When BaMgCdBi2 (P3m1, no. 156) is calculated with DFT-HSE06, the computed band-gap energy is 0.25 eV. We ran DFT-HSE06 on C18H16N4Pt (C2/c, no. 15) and found that its computed band-gap energy is 3.66 eV. When Bi2MgZrO6 (R3, no. 146) is calculated with DFT-HSE06, the computed band-gap energy is 4.27 eV. When CaMnSe2 (R-3m, no. 166) is calculated with DFT-HSE06, the computed band-gap energy is 2.81 eV. We ran DFT-HSE06 on CsCeCdS3 (Cmcm) and found that its computed band-gap energy is 3.46 eV. When AgHfVO5 (C2/c) is calculated with DFT-HSE06, the computed band-gap energy is 3.48 eV. When ZrAu4 (Pnma, no. 62) is calculated with DFT-r2SCAN, the computed band-gap energy is 0.00 eV. When ZrAsSe (P4/nmm, no. 129) is calculated with DFT-HSE06, the computed band-gap energy is 0.00 eV. When MnIrBr6 (P-31m) is calculated with DFT-HSE06, the computed band-gap energy is 0.00 eV. When InNbF6 (R-3, no. 148) is calculated with DFT-HSE06, the computed band-gap energy is 3.81 eV. When La3Co2(CN)2N (I4/mmm, no. 139) is calculated with DFT-r2SCAN, the computed band-gap energy is 0.00 eV. We ran DFT-HSE06 on Rb2AuCdO (P21/m, no. 11) and found that its computed band-gap energy is 0.00 eV. We ran DFT-r2SCAN on Fe2Ni5Rh4 (C2/m, no. 12) and found that its computed band-gap energy is 0.00 eV. We ran DFT-HSE06 on Ag2Se (Cmcm) and found that its computed band-gap energy is 1.38 eV. Experiment gives Ag2Se (β, orthorhombic, P212121) a band gap of 0.15 eV (bulk). When Cu3BS4 (I-42m, no. 121) is calculated with DFT-HSE06, the computed band-gap energy is 0.00 eV. We ran r²SCAN+rVV10 on FrLi3I4 (Pm) and found that its computed band-gap energy is 4.43 eV. We ran DFT-HSE06 on K3GaH6 (Cmc21) and found that its computed band-gap energy is 4.44 eV. We ran DFT-HSE06 on TiTe3O8 (Ia-3) and found that its computed band-gap energy is 4.13 eV. When BaLa2Co (P-3m1) is calculated with DFT-r2SCAN, the computed band-gap energy is 0.00 eV. We ran DFT-HSE06 on BaMnO4 (barium manganate) (P212121, no. 19) and found that its computed band-gap energy is 1.84 eV. When ZrTiN2 (P4/mmm, no. 123) is calculated with DFT-r2SCAN, the computed band-gap energy is 0.00 eV. We ran DFT-HSE06 on AgMnP2O7 (P21/c, no. 14) and found that its computed band-gap energy is 2.81 eV. When KFe(CO)3(CN)3 (R-3, no. 148) is calculated with DFT-HSE06, the computed band-gap energy is 5.91 eV. When MgMn2(PO4)2 (P-1) is calculated with DFT-HSE06, the computed band-gap energy is 4.96 eV.